Computed values

We ran LDA (VWN) on L12 MnPt$_{3}$(111) surface (film thickness 9.1 Å) and found that its magnetization M is 1.08 μB per atom.
When Cd8S4TeSe3 in P3m1 is calculated with PET-OMAD-S (machine-learned potential), the formation energy is -0.56 eV per atom.
We ran GGA-PBEsol on a 2D sheet of SnGe$_{3}$O$_{4}$ (remark: doubtful) and found that its directional harmonic mean hole mass ⟨1/m$_{h}$*⟩⁻¹ is 1.237 m₀.
When SnGe4Si in Imm2 is calculated with HSE06, the calculated minimum direct band gap is 0.630 eV.
We ran HSE06@PBE on the (100) surface of orthorhombic magnesium zinc telluride (MgZn$_{2}$Te$_{3}$) in Imm2, orthorhombic (film thickness 8.7 Å) and found that its calculated minimum direct band gap is 2.869 eV.
When V2TaNbO8 in C222 is calculated with vdW-DF-cx, the magnetization M is 0.32 μB per atom.
When K4P3 in Cmcm is calculated with PET-MAD-S 1.6 (machine-learned potential), the formation energy is -0.53 eV per atom.
When RbLuOS in R3m is calculated with HSE06@PBE, the calculated band gap E$_{g}$ is 3.15 eV.
We ran PBE+D3(BJ) on a 2D sheet of 4H-stannic sulfide in P6$_{3}$mc, hexagonal (2 monolayers) and found that its cleavage energy is 0.33 J m-2.
When orthorhombic InGa$_{2}$P$_{2}$As in Imm2, orthorhombic is calculated with BLYP, the directional harmonic mean hole mass ⟨1/m$_{h}$*⟩⁻¹ is 0.101 m₀.
We ran SCAN on the (10-10) surface of GeHfO4 in P63mc (5.2 Å film) (remark: doubtful: it includes the strain energy of another functional's geometry) and found that its E$_{surf}$ is 1.26 J m-2.
We ran PW91 on the (10$\bar{1}$0) surface of trigonal indium gallium nitride (InGa$_{5}$N$_{6}$) in P31m, trigonal (film thickness 14.6 Å) (remark: doubtful: it includes the strain energy of another functional's geometry) and found that its E$_{surf}$ is 1.76 J m-2.